clean Al(111) surface after uptake of 29.0 F atoms/nm², removal of one surface atom as AlF3(g), surface unit cell of 0.83 nm² by r²SCAN+rVV10 (remark: not checked against measurements; a rebuilt layer, which a real surface needn't reach; an upper bound) → minimum removal energy over the sites sampled, any ligands coming from the surface 5.89 eV
hydrogen-covered silicon (001)-2×1 surface with its in-plane lattice parameter changed by −3.0%, reaction Si2H6(g) + H* → SiH3* + SiH4(g) (exchange with a surface group; the molecule's Si atom gives one of its own H atoms to the leaving group, and takes the surface's) at a surface Si atom, surface cell area 2.22 nm² by transition-state theory on HSE06-D3(BJ)//r²SCAN+rVV10 (remark: not checked against measurements) → log₁₀ of the rate of crossing the barrier from the gas, per free site, in s⁻¹, at p = 1 Torr and T = 400 °C -8.0, log₁₀ of the rate of crossing the barrier from the gas, per free site, in s⁻¹, at p = 1 Torr and T = 600 °C -5.5, log₁₀ of the rate of crossing the barrier from the gas, per free site, in s⁻¹, at p = 1 Torr and T = 800 °C -3.9, log₁₀ of the rate of crossing the barrier from the gas, per free site, in s⁻¹, at p = 1 Torr and T = 1000 °C -2.8, log k (base 10, s⁻¹) referenced to the adsorbed state, T = 400 °C -0.7, log k (base 10, s⁻¹) referenced to the adsorbed state, T = 600 °C 2.4
Cl atom transfer from adsorbed SiCl3 to the Si-terminated CoSi2(111) surface, leaving SiCl2* by rev-vdW-DF2 (remark: this method missed its lab check) → reaction barrier measured from the adsorbed reactant 0.36 eV
a-Al2O3/a-InGaZn4O7 stack, Zn atom (bonded to 4 O at 1.90 to 2.16 Å and 1 Zn at 2.69 Å; 4.4 Å from the defect's centre; 4.4 Å into the amorphous InGaZn4O7 from the interface) at C on O's site with added H (charge +4; spin moment 1 μB; 1.6 Å into the amorphous InGaZn4O7 from the interface) in a stack by PBEsol ΔSCF on HSE06 geometries (remark: atoms' shifts narrowly missed their lab check; one small model of the interface; the mean of any spin-split line; includes a wider rearrangement of the stack; a lower structure may be missing) → ΔBE(Zn 2p) vs. the interior mean of defect-free amorphous InGaZn4O7 0.89 eV
a free-standing (101) film of 3 cation layers cut from tetragonal (P42/nmc) ZrO2, indexed on a 3.6 × 3.6 × 5.2 Å cell, in-plane lattice relaxed, with areas as cut, bare by r²SCAN+rVV10 (remark: not checked against measurements; the film left that phase as it relaxed, and what it became depends on the search) → surface excess energy per unit area relative to the parent crystal, averaged over both sides 1.207 J/m², E_rel (reference: bulk monoclinic P21/c) 631.9 meV per cation, absolute vacuum-level difference between the two surfaces 0.00 eV
4H-SiC(0001) with each outermost Si capped by one OH, surface C atom (bonded to O and 3 Si; 2.2 Å below the adsorbate-free surface's top heavy atom) beside reacted F2 (split into F (on Si) and HF (with H from the slab, with no bond to the surface)), 1.02 nm⁻² coverage by r²SCAN+rVV10 (remark: an idealized termination; other products may be lower) → d(C–O) 1.47 Å, smallest bond length d(C–Si) 1.85 Å, maximum bond distance r_max(C–Si) 1.95 Å
Si3N4 on Si(001), Si atom (bonded to 1 O at 1.61 Å and 3 N at 1.67 to 1.77 Å; bonded to the added O; 1.7 Å into the amorphous Si3N4 from the interface) at an N dangling bond (backed by two Si) with O in place of the N (charge 0; 0.6 Å into the amorphous Si3N4 from the interface) in a stack by PBEsol ΔSCF on HSE06 geometries (remark: atoms' shifts narrowly missed their lab check; one small model of the interface; the frozen core made Si's shifts 12% too large in test molecules; includes this model's interface dipole) → silicon 2p core-electron binding energy relative to its average inside the Si with the defect absent 2.64 eV, Si 2p initial-state shift with respect to the average binding energy in the interior of the silicon without the defect 1.30 eV, Si 2p final-state shift, referenced to the mean peak position in the interior of the pristine Si 1.34 eV
Si dangling bond (back-bonded to two Ge and one Si) near the HfO2/SiO2/Si0.75Ge0.25(001) interface with Si0.75Ge0.25 strained to Si, 0.6 Å into the Si0.75Ge0.25 from interface 4, the lower (001) face of Si0.75Ge0.25 against SiO2, total charge +1, reaction: Si-H → bare Si + H in a nearby bond by DFT-HSE06 (remark: one path at one site in one model; this method missed its lab check) → backward barrier 0.74 eV
bare Pt(111), reaction [C5H14NSi]* + Hf(NMe2)4 → NMe2* + [C5H14NSi]Hf(NMe2)3* (Hf(NMe2)4 = tetrakis(dimethylamido)hafnium) at a full inhibitor layer of (dimethylamino)trimethylsilane (bound by SiMe3(NMe2) → SiC5H14N* + ½ H2; 1.8 per nm²), 1.67 nm² cell, gas at 10 Pa by transition-state theory on rev-vdW-DF2//r²SCAN+rVV10 (remark: not checked against measurements; the product can fall back, so it assumes a further step that takes 1 s; with estimated vibrations) → log10 of the net rate per site in s⁻¹ at 150 °C, ignoring competing reactions -24.2, log10 of the net rate per site in s⁻¹ at 250 °C, ignoring competing reactions -23.1, log10 of the net rate per site in s⁻¹ at 350 °C, ignoring competing reactions -22.3
hexagonal gallium nitride, Fe(Ga) center, charge 0, spin 5/2, about C3v symmetry, nucleus: Ga with 4 N at 1.94 to 1.95 Å, 3.18 Å from the atom with the most spin, mean of 3 alike by PBEsol on HSE06 geometries (remark: the isotropic part lacks core polarization) → A_iso(⁶⁹Ga) 9.94 MHz, Ga-69 dipolar hyperfine constant A_dip (A∥ = A_iso + 2A_dip) 1.23 MHz
amorphous mixed oxide of indium, gallium and zinc in the atomic proportions 1:3:6, Zn atom (neighbours O at 1.88, 1.95, 1.99 and 2.14 Å; nearest metal Zn at 2.82 Å; 2.38 Å from the defect) at an O vacancy (charge +1; the missing O was bonded to 2 Ga and 2 Zn; nearest metals Ga at 1.9 Å, Zn at 2.4 Å, Zn at 2.4 Å, Ga at 2.7 Å and Ga at 3.5 Å) by DFT-r2SCAN (remark: a learned potential made the glass; this form is never the stable one in HSE06) → site-projected s spin magnetisation (PAW sphere) 0.001 electrons, spin-up minus spin-down p occupancy of the atom's PAW sphere 0.001 electrons, spin-up minus spin-down d occupation in the atom's PAW sphere 0.007 electrons
GaAs (F-43m) with Zn on 3.12% of the Ga sites (6.9×10²⁰ cm⁻³), periodic array of neutral dopants, at the undoped r2SCAN lattice, no spin-orbit coupling by TASK on r²SCAN geometries (remark: not checked against measurements) → E_VBM − E_F 0.229 eV, E_CBM − E_F 1.753 eV
RuAl (CsCl prototype), Σ3 (111)[1-10] symmetric tilt grain boundary, Mo on Al site, energetically preferred site, 0.62 nm² of boundary area per solute atom by DFT-r2SCAN → nearest Ru neighbor distance of the Mo solute 2.51 Å, nearest Al neighbor distance of the Mo solute 3.01 Å, Mo solute charge from Bader analysis 0.84 e, Hirshfeld-projected local moment on the Mo impurity atom 0.00 μ_B, Voronoi volume of the Mo solute 14.6 Å³
silicon nitride wet-etch step in which H2O cleaves the Si-N bond of the model cluster Si(NH2)2F-NHSiH3 in aqueous solution, associative pathway in pure water, 4 extra explicit H2O by PBE0-D3(BJ)/SMD//B3LYP-D4 (remark: this method missed its lab check; the change with temperature is unreliable; ωB97M-V's Si-N barriers are far below those from measured etch rates) → per-bond log10 TST rate (rate in s⁻¹) in water alone at T = 80 °C 3.7, per-bond log10 TST rate (rate in s⁻¹) in water alone at T = 160 °C 3.4
the reaction Mo(NH)Cl3* → MoNCl3* + H* on Mo/N-terminated β-Mo2N(001) by harmonic transition-state theory on r²SCAN+rVV10//rev-vdW-DF2 (remark: the same calculation in rev-vdW-DF2 missed its lab check on barriers; the program warned about an electronic state) → base-10 logarithm of the forward reaction rate constant in s⁻¹ at 200 °C 3.1, base-10 logarithm of the forward reaction rate constant in s⁻¹ at 300 °C 4.9, base-10 logarithm of the forward reaction rate constant in s⁻¹ at 400 °C 6.1
gaseous TiCl2I, name: dichloroiodotitanium by PBE0-D3(BJ)//ωB97X-D3(BJ) (remark: not checked against measurements; probably a little low, as the bonds to iodine come out too short) → electron affinity (vertical) 1.87 eV, vertical photodetachment energy of the anion 2.61 eV
hydroxylated (0001) surface of α-quartz SiO2 with 9.7 geminal Si-OH groups per nm², etch step (*O)2SiF(OH) + HF(g) → (*O)2SiF2 + H2O(g) (HF replacing OH), 1.44 nm² supercell by rev-vdW-DF2//r²SCAN+rVV10 (remark: not checked against measurements) → pre-reaction adsorption energy (negative = favorable) -0.53 eV, E(separated products) − E(separated reactants) 0.13 eV, energy of the adsorbed products relative to the separated reactants -0.12 eV, energy required to desorb the volatile reaction product 0.25 eV
first transition state of Ge-O bond breaking in the aqueous etching of GeO2 by H3PO4 (modeled with the Ge(OH)3-OGe(OH)3 cluster), 3 further explicit waters, etchant at 1 mol/L, associative path; at this point: Ge-O forms by ωB97M-V/SMD//B3LYP-D4 → Wiberg index of the scissile Ge–O bond to the leaving group 0.72, IAO charge on the central Ge atom 1.76 e, IAO atomic charge on the departing O atom -0.93 e, Wiberg bond index of the forming Ge–O bond 0.19
adsorbed WF6 on the NH-terminated TiN(111) surface, with NH groups occupying all of the next N positions, intact molecule, surface coverage 1.08 nm^-2 by rev-vdW-DF2 (remark: not checked against measurements; an idealized termination) → binding energy to the surface (negative if bound) -1.00 eV
aluminum–calcium neutral-atom pair in isolation, most stable electronic state found, E = 0 for the dissociated atoms by scalar-relativistic r²SCAN (remark: not checked against measurements) → interaction energy at a separation of 1 Å 78.75 eV, interaction energy at a separation of 1.1 Å 53.10 eV, interaction energy at a separation of 1.2 Å 35.59 eV, interaction energy at a separation of 1.3 Å 24.09 eV, interaction energy at a separation of 1.4 Å 16.63 eV, interaction energy at a separation of 1.5 Å 11.73 eV
loss of one H atom from adsorbed CH3OH to the Ru(0001) surface, leaving CH2OH* and H* by harmonic transition-state theory on rev-vdW-DF2 (remark: this method missed its lab check on barriers) → base-10 logarithm of the forward reaction rate constant in s⁻¹ at 200 °C 6.6, base-10 logarithm of the forward reaction rate constant in s⁻¹ at 300 °C 7.5, base-10 logarithm of the forward reaction rate constant in s⁻¹ at 400 °C 8.2, log10 of the reverse rate constant in s⁻¹ at 300 °C, per site at unit coverages 5.3, log10 of the reaction probability per incident gas molecule at 300 °C -2.3
a C dangling bond (backed by three Si) near the interface of SiO2 on the polar faces of 4H-SiC, 0.8 Å into the 4H-SiC from interface 2, the C face, (000-1), of 4H-SiC against SiO2, total charge 0, reaction: C-H + H2O → C-OH + H2 by HISS (remark: one path at one site in one model; an end point may not be fully relaxed; more than one step, with one saddle converged; not checked against measurements) → TS energy vs. isolated neutral passivated site + H2O(g) 5.68 eV
monoclinic hafnium oxide (P2_1/c, no. 14), Co(Hf) center, total magnetization (μB): 5 for q = 0, 4 for q = -1 by DFT-r2SCAN (remark: the same atoms are lower as another defect; the spin is unsure) → generalized coordinate change ΔQ, charge states 0/-1 1.60 amu^½ Å, max. atomic displacement, 0/-1 0.09 Å
the reaction CO2* → CO* + O* on Mo(110) precovered with 5.3 C per nm², 1.12 nm² cell by harmonic transition-state theory on rev-vdW-DF2 (remark: this method missed its lab check on clean surfaces' barriers; the surface itself rearranges; the layer rearranges into a lower form than its reference; the layer has a lower arrangement that the search missed) → log10 of the reverse rate constant in s⁻¹ at 300 °C, per site at unit coverages -3.1